Calculated properties

According to r2SCAN+rVV10, In₄Nb₃O₆ (space group #187) has a bulk modulus B0 of 121 GPa.